Calculations on Ru6Sc5Si (#71) with r2SCAN meta-GGA yield a mean Sc Bader volume of 9.7 Å3, a mean Ru Bader volume of 20.7 Å3 and a mean Si Bader volume of 13.5 Å3.

With r2SCAN meta-GGA, we obtain for Ca3AuGa3 (C2/m) a Re(ε) at 633 nm of -5.0 and an Im(ε) at 633 nm of 16.

Calculations on Pd2Pt2Cu3 (C2/m) with r2SCAN meta-GGA yield a Pd 4d orbital occupancy per atom of 9.3, a mean energy of the filled palladium 4d states measured from the Fermi level of -2.79 eV, a Pt 5d orbital occupancy per atom of 9.1, a mean energy of the filled platinum 5d states measured from the Fermi level of -2.89 eV, a Cu 3d orbital occupancy per atom of 9.7 and a mean energy of the filled copper 3d states measured from the Fermi level of -2.33 eV.

Calculations on NaS6Ta (#9) with r2SCAN meta-GGA yield a minimum S–S interatomic distance of 2.06 Å, a Ta–S nearest-neighbor distance of 2.50 Å and a Na–S nearest-neighbor distance of 2.93 Å.

With r2SCAN shifted to the HSE06 gap, we obtain for Lu3O7Ta (#62) a n (E ∥ a, λ = 589 nm) of 2.03, a refractive index along the b axis at 589 nm of 2.08 and a nc(589 nm) of 2.06.

Calculations on KMg4Mn6O15 (#229) with r2SCAN meta-GGA yield an average spin moment per Mn atom including induced moments of 3.49 μ_B.

With r2SCAN+rVV10, we obtain for the 237Np Mössbauer spectrum of NpRb3S6U2 (#12) a neptunium isomer shift referenced to NpAl2 of 23 mm/s.

Calculations on MoRhRuW (#47) with r2SCAN meta-GGA yield a W 5d orbital occupancy per atom of 4.8, a mean energy of the filled tungsten 5d states measured from the Fermi level of -2.87 eV, a Mo 4d orbital occupancy per atom of 5.2, a mean energy of the filled molybdenum 4d states measured from the Fermi level of -2.76 eV, a Ru 4d orbital occupancy per atom of 7.2 and a mean energy of the filled ruthenium 4d states measured from the Fermi level of -2.76 eV.

Calculations on HgInSr3 (#63) with r2SCAN meta-GGA yield a bandwidth of hyperbolic dispersion of 0.00 eV and an average interband dielectric loss factor ε″ over the 800–2500 nm band of 37.

Calculations on strontium orthostannate (Sr2SnO4) (#55) with r2SCAN shifted to the HSE06 gap yield a n (E ∥ a, λ = 589 nm) of 1.91, a refractive index along the b axis at 589 nm of 1.89 and a nc(589 nm) of 1.93.

With r2SCAN meta-GGA, we obtain for MgPd4Ga2 (Cc) a worst-axis ρ0λ of 22.3 ×10⁻¹⁶ Ω m².

With r2SCAN meta-GGA, we obtain for MnNiTe3 (#148) (remark: metallic, and in good metals electrons carry most of the heat) a B/G of 2.49, a vl of 3.36 km s⁻¹, a shear wave velocity of 1.72 km s⁻¹, an average acoustic velocity of 1.93 km s⁻¹, a Debye characteristic temperature of 199 K and a minimum lattice thermal conductivity of 0.46 W m⁻¹ K⁻¹.

With GW (G0W0@HSE06), we obtain for hexagonal-diamond Ge (P63/mmc) a theoretical direct gap Eg^dir of 0.59 eV, a QP weight at the VBM of 0.78 and a CBM quasiparticle weight Z of 0.78.

With r2SCAN+U, we obtain for Co2IrO9Sr3 (#5) a V/N of 12.1 Å³/atom.

With r2SCAN+rVV10, we obtain for C6H16I2N2Pt (#15) a H–C nearest-neighbor distance of 1.09 Å, a N–C nearest-neighbor distance of 1.48 Å, a N–Pt nearest-neighbor distance of 2.12 Å and a Pt–I nearest-neighbor distance of 2.61 Å.

Calculations on BeO (I4/m) with r2SCAN meta-GGA yield an O 2p orbital occupancy per atom of 5.0 and a centre of gravity of the occupied O 2p states with respect to the top of the valence band of -2.45 eV.

Calculations on LiInMo2O8 (P21/c) with r2SCAN meta-GGA yield a mean Li Bader volume of 3.4 Å3, a mean In Bader volume of 11.4 Å3, a mean Mo Bader volume of 11.0 Å3 and a mean O Bader volume of 17.3 Å3.

Calculations on Hf3CP (Cmcm) with r2SCAN meta-GGA yield a rigidity modulus of 114 GPa, a Young's modulus E of 282 GPa, a Poisson's ratio of 0.24, a D_calc of 12.1 g/cm^3, a B of 178 GPa and a universal anisotropy index (5G_V/GR + KV/KR − 6) of 0.36.

With r2SCAN meta-GGA, we obtain for Mg4InSn5 (P4/mmm) a Mg–Sn nearest-neighbor distance of 3.16 Å and a minimum In–In interatomic distance of 3.29 Å.

Calculations on CoGaNd3S7 (#173) with r2SCAN meta-GGA yield an n-type DOS effective mass of 5.5 m_0, an effective conduction band density of states (300 K) of 3.2e+20 cm^-3, a spacing of the two lowest conduction bands in the spin channel of the CBM of 0.40 eV, an effective hole mass of 6.4 m_0, a hole density-of-states effective mass of 5.1 m_0 and a valence-band effective DOS at 300 K of 2.9e+20 cm^-3.

Calculations on IrY2Zn16 (#160) with r2SCAN meta-GGA yield an imaginary part of the dielectric constant due to interband transitions at 3 eV of 15 and an imaginary part of the dielectric constant due to interband transitions at 5 eV of 8.1.

With HSE06 hybrid DFT, we obtain for Cl6Cs2KLa (#14) a theoretical band gap of 6.79 eV.

With r2SCAN meta-GGA, we obtain for Ti4VZn (#12) a magnetization M of 0.00 Bohr magnetons per atom.

Calculations on MnPTi (#189) with r2SCAN meta-GGA yield an unscreened free-carrier plasma energy ħω_p of 2.27 eV, a lowest-energy plasmon of 20.99 eV, a percentage of solar radiation absorbed by an opaque slab of 44 %, a luminous transmittance T_lum for a 10 nm thin film of 22 % and an average interband dielectric loss factor ε″ over the 800–2500 nm band of 38.